Simulation summary

Crystal & Symmetry & Case & Theory & Remark & Result \\
\hline
Al$_{2}$O$_{3}$ on SiO$_{2}$ (both amorphous) & - & Si atom (bonded to 3 O at 1.61 to 1.72 Å; 1.4 Å from the defect's centre; 6.5 Å into the amorphous SiO2 from the interface) at an O vacancy (charge 0; 5.9 Å into the amorphous SiO2 from the interface) in a stack & HSE06 ΔSCF & atoms' shifts narrowly missed their lab check; one small model of the interface; the frozen core made Si's shifts 12% too large in test molecules & defect-induced shift in the Si 2p binding energy of the same atom -0.91 eV \\
cubic gallium monoarsenide & #216 & Frank partial bounding an intrinsic stacking fault, Burgers vector 1/3⟨111⟩, line along ⟨110⟩, fault plane (111), core structure: 5/7 ring, with every atom fourfold, dipole array with cores 17 Å apart & r2SCAN & not checked against measurements; the cell has little or no gap, so it may not be converged & minimum Ga-As bond length at the Ga core 2.37 Å; maximum Ga–As bond length at the Ga core 2.69 Å; smallest Ga-Ga bond distance at the Ga core 2.53 Å; length of the most extended gallium–gallium bond at the gallium core 2.57 Å \\
C & Fd-3m & F on C's site, in its lowest form at each charge & r2SCAN & - & ε(0/+1) − E$_{v}$ 0.83 eV; pressure dependence of the (+1/0) level above E$_{V}$, d(E$_{T}$ − E$_{V}$)/dP 4 meV/GPa; pressure dependence of the (+1/0) level depth below E$_{C}$, d(E$_{C}$ − E$_{T}$)/dP 1 meV/GPa \\
Ge_db (back-bonded to three O) near the interface of a nitrided GeO$_{2}$ film on a Ge(001) substrate & - & depth in a-GeO$_{2}$ = 5.1 Å, relative to interface 1 & HISS & one site in one model; the defect moves or rebonds away from this site; the same calculation in HSE06 missed its lab check & thermodynamic transition level ε(+1/0) relative to the Ge valence band maximum 0.42 eV \\
gas-phase reaction GaEt3 + HF → GaEt2F + C2H6 & - & - & PBE0-D3(BJ) & - & absolute value of the TS imaginary frequency 828 1/cm; interatomic distance between fluorine and hydrogen in the transition state, for the bond that breaks 1.111 Å; interatomic distance between gallium and carbon in the transition state, for the bond that breaks 2.160 Å; forming C-H bond length in the transition state 1.477 Å; forming Ga-F bond length in the transition state 2.121 Å \\
InF$_{3}$(01$\bar{1}$2) & - & reaction In* + 3 F* + HNMe2(g) → In vacancy + InF2(NMe2)(g) + HF(g) at a top In atom (originally bonded to 6 F), surface unit cell of 1.17 nm² & RPBE//r2SCAN+rVV10 & r2SCAN+rVV10 missed its lab check on which materials etch & ΔE$_{rxn}$ per atom removed (overall reaction) 3.78 eV \\
S atom loss from gas-phase OsS$_{3}$⁻ to give OsS$_{2}$⁻ & - & - & ωB97M-V//ωB97X-D3(BJ) & not checked against measurements; includes a large, rough spin-orbit shift & ΔE of dissociation at 0 K 4.35 eV \\
complex of one oxygen vacancy and 2 fluorine atoms near the a-HfO$_{2}$/a-In$_{2}$O$_{3}$ interface & - & depth in a-In$_{2}$O$_{3}$ = 1.3 Å, relative to interface 1 & r2SCAN & one site in one model; a nearby site is lower; a lower state of another sort isn't counted; a lower structure may be missing; not checked against measurements & ΔE of the passivation reaction with F$_{2}$ molecules as reference, E$_{F}$ = midgap of a-In$_{2}$O$_{3}$ (ΔE < 0 exothermic) -5.26 eV; energy of the passivation reaction with 2 HF that releases H$_{2}$ (negative = exothermic), E$_{F}$ at midgap of amorphous In$_{2}$O$_{3}$ 0.38 eV \\